Computed values

[DD-RSH-CAM, as a correction to r2SCAN] chalcopyrite-type P2SiZn (110) surface: EA (DD-RSH-CAM) = 3.87 eV, E_vac − E_VBM (DD-RSH-CAM, lowest-energy surface) = 5.90 eV
[DD-RSH-CAM, as a correction to r2SCAN+rVV10] ordered Mg0.5Zn0.5Se (010) surface [#31] (remark: about 0.3 eV less on a face of like energy): EA (DD-RSH-CAM) = 3.47 eV, E_vac − E_VBM (DD-RSH-CAM, lowest-energy surface) = 7.24 eV
[DD-RSH-CAM, as a correction to r2SCAN+rVV10] 24R-CSi (11-20) surface [#160]: EA (DD-RSH-CAM) = 3.78 eV, E_vac − E_VBM (DD-RSH-CAM, lowest-energy surface) = 6.61 eV; vs expt.: CSi (4H, P63mc): electron affinity = 3.2 eV; CSi (cubic, F-43m): ionisation energy = 7 eV (photoemission threshold)
[DD-RSH-CAM, as a correction to r2SCAN+rVV10] ZnBeSi2N4 [I-4], (110) surface (remark: from the mean of two faces 0.9 eV apart): EA (DD-RSH-CAM) = 2.08 eV, E_vac − E_VBM (DD-RSH-CAM, lowest-energy surface) = 7.68 eV
[DD-RSH-CAM, as a correction to r2SCAN+rVV10] Ga2Te5 (110) surface [#87] (remark: about 0.6 eV more on a face of like energy): EA (DD-RSH-CAM) = 3.78 eV, E_vac − E_VBM (DD-RSH-CAM, lowest-energy surface) = 5.32 eV